Task: estimate the PBE result for GaAl2N2As in P3m1.
Answer: density of states within about 0.2 eV of the Fermi level 0.189 states/eV per atom

Q: What does PBEsol give for platinum?
A: The density of states within about 0.2 eV of the Fermi level is 1.777 states/eV per atom and the mean Fermi velocity is 4.329 10⁵ m/s.

Task: estimate the LDA result for V5CN4 in R-3m, no. 166.
Answer: density of states within about 0.2 eV of the Fermi level 0.749 states/eV per atom

Q: What does PBE give for RhNiCuAl in P4mm, no. 99?
A: The density of states within about 0.2 eV of the Fermi level is 0.721 states/eV per atom.

Q: What does LDA give for CoPdTe4 in P2/m (-0.8% biaxial strain in the (001) plane)?
A: The density of states within about 0.2 eV of the Fermi level is 0.409 states/eV per atom, the energy relative to the unstrained cell is 0.979 meV/atom and the mean in-plane stress, positive in tension is -0.907 GPa.

Q: What does LAK give for Ni4Si3Ge in Pm, no. 6 (+2% uniaxial strain along [100]) (remark: doubtful: the k-mesh, or the interpolation on it, may be too coarse)?
A: The density of states within about 0.2 eV of the Fermi level is 0.263 states/eV per atom.

Q: What does RPBE give for Ta3Nb2C5 in R-3m, no. 166 (-1% uniaxial strain along [11-20])?
A: The density of states within about 0.2 eV of the Fermi level is 0.323 states/eV per atom.

Task: estimate the PBEsol result for Ca3HfCAs2 in P-6m2 (remark: doubtful).
Answer: density of states within about 0.2 eV of the Fermi level 0.382 states/eV per atom